DFT results

Crystal, Space group, Case, Theory, Remark, Result
Pb4TeSSe2(110) surface, "P4mm, tetragonal", 12.3 Å film, PET-MAD-S 1.6 (machine-learned potential), -, surface energy 0.13 J/m2
CdHgS2(11-20) surface, "P3m1, trigonal", 4.1 Å film, PBEsol, -, ionization energy 5.90 eV
Bi4S3Te3, "C2/m, monoclinic", "two-dimensional structure, 2 layers", LDA, -, ionization energy 5.27 eV
ZrTi3Si4, "Pm, monoclinic", "Sc_Zr defect, under -2.4% of biaxial strain in the (100) plane (on the ordered crystal's own axes), 1 in 4", r2SCAN+D3(BJ), -, density of states within about 0.4 eV of the Fermi level 0.362 states/eV per atom
Sb4SeS5, Cm, "sheet, 3 layers", PBE+D3(BJ), -, mean distance to the nearest neighbour 2.701 Å; height between the outermost atoms 25.02 Å; mean spacing of the layers 9.189 Å
SnGeSi14, "Cm, monoclinic", "neutral Vac_Si defect (site 5 of 10), 32-atom cell", PBEsol, doubtful, net spin moment of the cell 0.144 μB; largest spin moment on one atom 0.018 μB
SnSi3Ge4, "Amm2, orthorhombic", "neutral Si_i defect, 32-atom cell, from the pure elements", PBE, -, defect formation energy 3.04 eV
InGaNAs(11-20) surface, "P3m1, trigonal", 3.8 Å film, PET-OMAD-S (machine-learned potential), -, surface energy 0.49 J/m2
TiAsI, "P3m1, trigonal", "two-dimensional structure, 2 layers", rev-vdW-DF2, doubtful, electron affinity 5.48 eV
δ-AuSn, P63/mmc, "neutral Au vacancy, 32-atom cell", PBE, -, density of states within about 0.4 eV of the Fermi level 0.369 states/eV per atom
Mg6Sb3As, "R-3m, rhombohedral", -, SCAN, -, mean electron mass 0.26 m_e
orthorhombic tin(II) selenide, "Pnma, orthorhombic", "two-dimensional structure, 2 layers", rev-vdW-DF2, doubtful, cleavage energy 0.49 J/m2